First-principles data

crystal, symmetry, case, method, remark, result
MnSn6 intermetallic, Cmcm, at 3 GPa, r2SCAN meta-GGA, -, longest Mn bond length in the first coordination shell 3.270 Å; relative change in volume ΔV/V_0 -5.137 %
Pt4CoNi5 intermetallic, P4/mmm, -, DFT-LDA, without LO-TO splitting, highest phonon wavenumber at q = 0 (without LO–TO splitting) 263 cm-1
Pb5Hg2Se2Te5, R3m, -, MACE-MPA-0 (machine-learned potential), -, lowest optical phonon frequency at Γ (imaginary shown as negative) -26.91 cm-1
Ag4SbBi, F-43m, -, HSE06 hybrid DFT, without LO-TO splitting, highest phonon wavenumber at q = 0 (without LO–TO splitting) 204 cm-1
FePdPt2Ni4 intermetallic, P-4m2, -, N12, -, magnetization M 0.79 Bohr magnetons per atom
lithium cadmium gallium sulfide (LiCd2GaS4), I-4, +1.5% (001) biaxial strain, r2SCAN meta-GGA, -, directionally averaged hole effective mass (harmonic mean) 0.595 m0; strain energy per atom 1.810 meV atom⁻¹; mean in-plane normal stress in the tension-positive convention 0.892 GPa
Ti2Ir2CoCuAl2, P-4m2, "spin spiral, turn angle 120°", DFT-LDA, -, magnetization M 0.00 Bohr magnetons per atom
cubic double perovskite Sr2AlTaO6, -, +1% (110) biaxial strain, DFT (PBEsol), -, median optical transition energy 8.577 eV; strain energy per atom 2.517 meV atom⁻¹; mean in-plane normal stress in the tension-positive convention 3.649 GPa
scandium iron tin germanide (Sc2FeSn4Ge2), I4/mmm, -, MACE-MPA-0 (machine-learned potential), without LO-TO splitting, highest phonon wavenumber at q = 0 (without LO–TO splitting) 230 cm-1
Sr2NiAu intermetallic, P6_3/mmc, -, HSE06 hybrid DFT, -, volume 33.0 Å3/atom
Fe5Ir intermetallic, Amm2, -, SevenNet-0 (machine-learned potential), doubtful: it relaxed to a cell whose proportions differ from the given one's by over 8%, lowest optical phonon frequency at Γ (imaginary shown as negative) 78.09 cm-1
GeSn2S3Se3, R3, same cell size and shape as HfSn2S3Se3, rev-vdW-DF2, -, calculated direct band gap 0.704 eV
GaSnBi intermetallic, I4mm, -1% (100) biaxial strain, HSE06 hybrid DFT, -, volume 25.3 Å3/atom
WCo2Ni, I4/mmm, at 5 GPa, vdW-DF2, -, "near-Fermi-level density of states (DOS, window half-width ≈ 0.4 eV) 0.995 states/eV per atom; maximum site-projected spin moment 0.486 Bohr magnetons"
NbMoWSSe5, Cm, +2.4% biaxial strain in the (001) plane, rev-vdW-DF2, -, calculated energy band gap 0.00 eV
MgY3Rh3Zn2 intermetallic, Amm2, -, SCAN+rVV10, doubtful: it includes the strain energy of another functional's geometry, E_f -0.77 eV/atom
zirconium titanium molybdenum silicide (Zr2TiMoSi4), Pm, -, LAK, doubtful: it includes the strain energy of another functional's geometry, E_f -0.62 eV/atom
Mo2ZrVSe8, Pmm2, -, r2SCAN+D3(BJ), -, "near-Fermi-level density of states (DOS, window half-width ≈ 0.4 eV) 0.430 states/eV per atom; spin polarisation in the vicinity of the Fermi level -10.85 %; maximum site-projected spin moment 0.980 Bohr magnetons"
strontium nickel germanide (SrNiGe3), I4mm, -, PET-OMat-S (machine-learned potential), -, modulus of rigidity (Hill average) 35.11 GPa; isotropic Young's modulus in the Voigt–Reuss–Hill (VRH) scheme 90.69 GPa; elastic stiffness constant C11 107.7 GPa; elastic stiffness constant C12 56.24 GPa; elastic stiffness constant C13 51.48 GPa; elastic stiffness constant C33 119.2 GPa
Ti3Co2Al3 intermetallic, P-62m, -, optB88-vdW, -, volume 14.6 Å3/atom
Fe6CoPt2Ni, P4mm, -, r2SCAN meta-GGA, -, "near-Fermi-level density of states (DOS, window half-width ≈ 0.2 eV) 0.584 states/eV per atom; spin polarisation in the vicinity of the Fermi level -54.45 %; maximum site-projected spin moment 3.228 Bohr magnetons"
La4RhAg3 intermetallic, Pmm2, -0.75% (100) biaxial strain, r2SCAN meta-GGA, -, longest La bond length in the first coordination shell 3.400 Å; (100) out-of-plane strain 1.003 %
vanadium molybdenum platinum sulfide (VMo2PtS8), P2/m, same cell size and shape as VMo2PtSe8, PBEsol+DMFT, -, max. long-lived d moment (PM state) 1.069 Bohr magnetons; largest instantaneous d-electron local moment 1.947 Bohr magnetons; quasiparticle mass renormalization 1.823
LaCdIn intermetallic, P6_3mc, -, PET-MAD-S 1.6 (machine-learned potential), -, lowest optical phonon frequency at Γ (imaginary shown as negative) 74.76 cm-1